Computed values

| formula | space group | system | method | bulk modulus [GPa] |
|---|---|---|---|---|
| Ta3C2 | P6_3/mmc | - | DFT (r2SCAN) | 289 |
| Ba2ScUO6 | Fm-3m | - | r2SCAN+U | 140 |
| RbSn2Ta3O10 | Amm2 | - | DFT (r2SCAN) | 92 |
| Ni2InGa2 | P-3m1 | - | DFT (r2SCAN) | 126 |
| TmPdIn | P-62m | - | DFT-PBE | 90 |
| SrWMoO7 | Aem2 | - | DFT (r2SCAN) | 21 |
| CsGa27Ge25Te26 | P1 | spin-paired calculation | r2SCAN+rVV10 | 15 |
| AlSbOF4 | Cc | - | DFT (r2SCAN) | 40 |
| ZrCrSi | P4/nmm | - | DFT-PBE | 126 |
| Li3ScCl6 | C2/m | - | DFT (r2SCAN) | 23 |
| Cu3Au-type Pd3Sn | - | - | DFT (r2SCAN) | 167 |
| CuBe2AsS | P4/nmm | - | r2SCAN+rVV10 | 46 |
| YBi2O4Br | P4/mmm | - | DFT-PBE | 65 |
| iron(II) pyroborate (Fe2B2O5) | P-1 | - | DFT (r2SCAN) | 130 |
| Rb2PtBr4 | P4/mmm | - | r2SCAN+rVV10 | 14 |
| BaRu2Sb2 | I4/mmm | - | DFT (r2SCAN) | 62 |